Simulation summary

monoclinic HfO2 (space group P21/c), interstitial Mo, net spin 0 μB at charge 0 and 1 μB at charge -1, in a metastable form at charge 0 by DFT-HSE06 (remark: a lower electronic state was found; such energies were too low in their lab check) → vertical photoionization energy (electron release from charge -1) 1.94 eV